According to HISS, a regular Zn-O bond near the interface of amorphous HfO2 on amorphous InGaZn4O7 (0.2 Å into the amorphous HfO2 from interface 1, total charge 0, reaction: among the atoms of Zn-O + H2O, a step that breaks O-Hf and O-H and forms Ga-O, Zn-O, Zn-O, O-Hf and O-H) (remark: one path at one site in one model; an end point may not be fully relaxed; the products have a lower arrangement; not checked against measurements) has a ΔE_rxn of 0.53 eV.
At the RPBE level, a dangling bond on an As atom bonded to one Al, one Ga and one In, near the interface of Al2O3 with As-terminated In0.5Ga0.5As(001) (1.0 Å into the In0.5Ga0.5As from interface 2, the lower As-terminated (001) face of In0.5Ga0.5As against Al2O3, total charge 0, reaction: As-H + H2O → As-OH + H2) (remark: one path at one site in one model; an end point may not be fully relaxed; the end is hardly a minimum; the path dips below its start; not checked against measurements) shows a ΔE_rxn of 0.83 eV.
At the HSE06 level, a Si DB with three O nearest neighbours near the Si(001)/SiO2 interface (model #2) (2.6 Å into the amorphous SiO2 from interface 1, total charge 0, reaction: Si• + H2 → Si-H + H) (remark: one path at one site in one model; the reactants have a lower arrangement; the products have a lower arrangement; this method missed its lab check) shows a ΔE_rxn of 0.15 eV.
According to r2SCAN+rVV10, an O vacancy near an interface of the HfO2/SiO2/Si(001) stack (2.6 Å into the amorphous SiO2 from interface 1, the upper (001) face of Si against SiO2, total charge 0, reaction: among the atoms of Si-Si + HF, a step that breaks F-H and forms Hf-O, O-Hf, Si-H and Si-F) (remark: one path at one site in one model; the reactants have a lower arrangement; not checked against measurements) has a ΔE_rxn of -3.68 eV.
At the r²SCAN level, a near-interfacial regular Si-O bond in model 2 of the amorphous SiO2/InGaZnO4 stack, both layers being amorphous (0.8 Å into the amorphous SiO2 from interface 2, total charge 0, reaction: Si-O + H2 → Si-H + H-O) (remark: one path at one site in one model; not checked against measurements) shows a ΔE_rxn of 1.45 eV.
According to HISS, an O_3≡Si• defect near the interface of SiO2 on the polar faces of 4H-SiC (4.6 Å into the amorphous SiO2 from interface 1, the Si face, (0001), of 4H-SiC against SiO2, total charge 0, reaction: Si• + HF → Si-F + H) (remark: one path at one site in one model; the released atom ends up bonded, not free; an end point may not be fully relaxed; the reactants have a lower arrangement; not checked against measurements) has a ΔE_rxn of -3.47 eV.